First-principles data

KSc24B12Sb6N15 (space group P-31m); GGA-PBEsol; magnetic moment 0.0 μB per atom
HgZnSn2P4 (space group I-42m); HSE; calculated band gap 0.8 eV
V2O5 (space group P-4m2); r²SCAN; shear modulus 40 GPa; Young's modulus 101 GPa
Zr5Ni2Sb (space group I4/mcm); r²SCAN; bulk modulus 112 GPa